Crystal, Case, Functional, Remark, "Optical level for charge 0 to +1, above the valence-band maximum of monoclinic HfO2 [eV]", Relaxation energy after the vertical transition from charge 0 to +1 [eV], "Mass-weighted atomic displacement on charge capture or emission, ΔQ (+1/0) [amu^½ Å]"
hydrogen at an interstitial site near the junction of monoclinic-phase HfO2(001) and amorphous SiO2, "inside the monoclinic HfO2 layer, 4.7 Å away from interface 1, 1-fold coordinated by O at charge +1 and 3-fold by Hf at charge -1", DFT-HSE06, "one site in one model; a metastable level; the H stays a proton, with its electrons on the stack's own atoms; this method missed its lab check", 4.20, 1.13, 3.1